First-principles data

At the LAK on r²SCAN geometries level, an O atom (bonded to 2 In and 1 Zn; 3.93 Å from the defect) at interstitial H (charge -1; as a hydroxyl; nearest metals Zn at 2.5 Å, Zn at 2.5 Å, Ga at 2.7 Å, In at 2.9 Å and Ga at 3.0 Å) in amorphous InGaZnO4 (remark: such values missed their lab check; a learned potential made the glass; it may ionize in a larger cell; metals trap two of the electrons, and in HSE06 such forms are almost never as stable as charge +1) shows a ¹⁷O C_Q of 4.39 MHz.